Simulation summary

SbGaO2Se (P4mm), biaxial ε∥ = -1.5%, (001) plane; MACE-MPA-0 (machine-learned potential); mean atomic volume 17 Å³ per atom
Ni7Ti (P-6m2), fixed VNi7 cell; DFT (PBEsol) (remark: doubtful); DOS within ~0.2 eV of EF 1.485 states/eV per atom; spin polarization near the Fermi level -42.45 %
Nb8TaZr3 (R3m), biaxial ε∥ = -0.5%, (10-10) plane; PET-OMat-S (machine-learned potential); mean atomic volume 20 Å³ per atom
Ga4NP2As (P3m1); mBEEF (remark: doubtful: it includes the strain energy of another functional's geometry); formation energy from the elements -0.3 eV/atom
Ni2Co3RuSi4 (C2/m); SevenNet-0 (machine-learned potential); formation energy from the elements -0.4 eV/atom
SrRh2Se6 (P-31m); HSE06 hybrid DFT; formation energy from the elements -0.6 eV/atom
Al3BN4 (R3m); CHGNet 0.3.0 (machine-learned potential); mean atomic volume 9 Å³ per atom
CoCu2Al3 (P4/mmm); r2SCAN meta-GGA; calculated density 5.963 g/cm^3; mean NN distance 2.507 Å; cell parameter a 2.914 Å; c lattice constant 8.757 Å; mean Co-site bond distance (CN = 10) 2.543 Å
Cs2CaMn2Te4 (C2/m), on the lattice of Cs2CaCd2Te4; r2SCAN meta-GGA; largest local magnetic moment (spin contribution) 4.406 μ_B
TiNb2Cu (P4mm); RPA@r2SCAN; formation energy from the elements 0.0 eV/atom
AlZnPSe (R3m); DFT (PBEsol); hole effective mass (harmonic mean over directions) 0.296 m0; G_VRH 37.39 GPa; E_Hill 96.31 GPa; c11 133.4 GPa; c12 50.80 GPa
fcc xenon (Fm-3m); DFT-LDA; hole effective mass (harmonic mean over directions) 1.007 m0